Computed values

| crystal | symmetry | case | functional | remark | result |
|---|---|---|---|---|---|
| O6Si2Sn | C2 | - | PET-OMAD-S (machine-learned potential) | - | cell volume per atom 14.2 A^3/atom |
| CrMoNi2 | P4/mmm | (001) in-plane biaxial strain of -2.4% | GGA-PBE | doubtful | a 2.490 Å; unit-cell parameter c 7.692 Å; mass density 9.241 g/cm³; avg. NN distance rNN 2.490 Å; min. Mo–1NN distance 2.490 Å; maximum first-shell bond length around molybdenum 2.707 Å |
| ordered Mg0.5Hg0.5Cl2 | - | isolated sheet | PW91 | - | conduction band minimum below the vacuum level 5.04 eV |
| ordered W0.5Mo0.5S2 | R3m | (0001) in-plane biaxial strain of -1.2% | GFN1-xTB (tight binding) | doubtful: it relaxed to a cell whose proportions differ from the given one's by over 8% | directionally averaged hole effective mass (harmonic mean) 0.724 m_0; strain energy per atom 3.501 meV atom⁻¹; average in-plane normal stress (+ tensile, − compressive) -2.747 GPa |